Computed values

OFR2 gives a neutral Ga interstitial in Zr4AuGa (P4/mcc) (24-atom cell) a DOS near E_F (about ±0.4 eV) of 1.010 states/eV per atom. vdW-DF3-opt2 predicts that Pt2 Sc1 Sn1 (P6_3/mmc) has a DOS near E_F (about ±0.4 eV) of 0.428 states/eV per atom. r²SCAN+rVV10 predicts that β-Cr2N (P-31m) has a DOS near E_F (about ±0.4 eV) of 1.018 states/eV per atom. PBEsol predicts that Ge2 Si5 Sn5 (Pm) has a DOS near E_F (about ±0.4 eV) of 0.133 states/eV per atom. HSE06 gives a Va_V^0 center in Rh6 Ta1 V1 (P4/mmm) (supercell of 32 atoms) a DOS near E_F (about ±0.4 eV) of 0.496 states/eV per atom. r²SCAN+rVV10 gives Ni substituting for Pd (next to 2 Bi, 2 Mn and 8 Pd) in MnPd6Bi (P4/mmm) (1 in 24) a DOS near E_F (about ±0.4 eV) of 0.565 states/eV per atom, a spin polarization near the Fermi level of -10.82 %, a total spin moment per cell of 20.63 μ_B and a max. atomic spin moment m_s of 4.332 μ_B. HSE06 gives Li substituting for Ti in TiS (P63/mmc) (1 in 18) a DOS near E_F (about ±0.4 eV) of 0.475 states/eV per atom. r2SCAN predicts that a Cd_Sn center (site 5 of 5) in Rh3 Sn5 Y2 (P2_1) (1 out of 20) has a DOS near E_F (about ±0.4 eV) of 0.431 states/eV per atom. r2SCAN gives an Ag_Pd center (next to 8 Pd and 4 Te) in Au2 Pd5 Te1 (C2/m) (1 out of 20) a DOS near E_F (about ±0.4 eV) of 0.543 states/eV per atom. WC predicts that C1 Mo1 N1 Ta1 (P-3m1) has a DOS near E_F (about ±0.4 eV) of 0.300 states/eV per atom. r2SCAN predicts that Bi1 Cu4 Sn3 (Pmm2) has a DOS near E_F (about ±0.4 eV) of 0.357 states/eV per atom. r2SCAN predicts that Zn substituting for Ag (next to 5 Ag and 7 Au) in Au7Ag5 (C2/m) (1 in 15) has a DOS near E_F (about ±0.4 eV) of 0.263 states/eV per atom. LDA (VWN) predicts that a v_Co^0 center in Co1 Ga1 Sc2 (Fm-3m) (supercell of 32 atoms) (remark: not the ground state) has a DOS near E_F (about ±0.4 eV) of 0.721 states/eV per atom, a spin polarization near the Fermi level of 0.66 %, a total spin moment per cell of 1.734 μ_B and a max. atomic spin moment m_s of 1.234 μ_B. vdW-DF-cx gives a v_Au^0 center in Au1 Bi2 Y1 (P4/mmm) (supercell of 32 atoms) a DOS near E_F (about ±0.4 eV) of 0.477 states/eV per atom. PBEsol gives Be substituting for Bi in La2BiO2 (I4/mmm) (1 in 5) a DOS near E_F (about ±0.4 eV) of 0.216 states/eV per atom. PBEsol gives a neutral Ta-on-Mo antisite (next to 4 Mo and 4 Ta) in Ta5Mo3 (Pmm2) (32-atom cell) a DOS near E_F (about ±0.4 eV) of 0.913 states/eV per atom. r²SCAN+SOC predicts that a Va_Ga^0 center in Ga1 Rh2 V1 (P4/mmm) (supercell of 32 atoms) has a DOS near E_F (about ±0.4 eV) of 0.737 states/eV per atom. PBEsol gives an Y_Ga^0 center in Au2 Ga2 Y1 (I4/mmm) (supercell of 25 atoms) a DOS near E_F (about ±0.4 eV) of 0.415 states/eV per atom. WC gives Ag3 Ba1 In4 (P4/mmm) a DOS near E_F (about ±0.4 eV) of 0.442 states/eV per atom. HSE12s gives a S_N center in Ge1 N2 Ti3 (P6_3/mmc) (1 out of 16) a DOS near E_F (about ±0.4 eV) of 0.364 states/eV per atom. MVS gives Ga3 In1 Mg12 Zn2 (P-6) a DOS near E_F (about ±0.4 eV) of 0.317 states/eV per atom. r2SCAN gives a Zn_i^0 center in Au3 Y4 Zn1 (Pmm2) (supercell of 32 atoms) a DOS near E_F (about ±0.4 eV) of 0.721 states/eV per atom. r²SCAN-L gives a Rh_i^0 center in In5 Rh1 (I4/mcm) (supercell of 24 atoms) a DOS near E_F (about ±0.4 eV) of 0.370 states/eV per atom. PBEsol predicts that a neutral Mn vacancy in YMn2B2 (I4/mmm) (25-atom cell) has a DOS near E_F (about ±0.4 eV) of 0.766 states/eV per atom, a spin polarization near the Fermi level of -2.48 %, a total spin moment per cell of 0.546 μ_B and a max. atomic spin moment m_s of 0.319 μ_B. r2SCAN predicts that In3GaP4 (Pm-3m) has a DOS near E_F (about ±0.4 eV) of 0.431 states/eV per atom. r2SCAN predicts that Bi1 In4 Te3 (I4/mmm) has a DOS near E_F (about ±0.4 eV) of 0.346 states/eV per atom. PBEsol gives Co2 Ni6 Pd1 (C2/m) a DOS near E_F (about ±0.4 eV) of 1.291 states/eV per atom, a spin polarization near the Fermi level of -67.32 % and a max. atomic spin moment m_s of 1.803 μ_B. TM gives a v_W^0 center in Al1 Ti2 W1 (Fm-3m) (supercell of 32 atoms) (remark: doubtful: the average over energy may be far from the value at the Fermi level itself, and can even change the other way) a DOS near E_F (about ±0.4 eV) of 0.708 states/eV per atom. r2SCAN gives a Va_Ti^0 center (site 2 of 5) in C4 Ti5 V3 (Cm) (supercell of 36 atoms) a DOS near E_F (about ±0.4 eV) of 0.729 states/eV per atom. r2SCAN gives Fe1 Mg6 O8 V1 (P4/mmm) (remark: doubtful: the run may have ended in a false, metastable or unconverged electronic or spin state) a DOS near E_F (about ±0.4 eV) of 0.231 states/eV per atom, a spin polarization near the Fermi level of -17.70 % and a max. atomic spin moment m_s of 3.450 μ_B. PBEsol predicts that a v_Ca^0 center in Ca1 Rh2 Y1 (P4/mmm) (supercell of 32 atoms) has a DOS near E_F (about ±0.4 eV) of 0.479 states/eV per atom. r²SCAN+SOC predicts that a Zn_Hf^0 center in Hf1 Sc1 Zn2 (P4/mmm) (supercell of 32 atoms) has a DOS near E_F (about ±0.4 eV) of 0.653 states/eV per atom.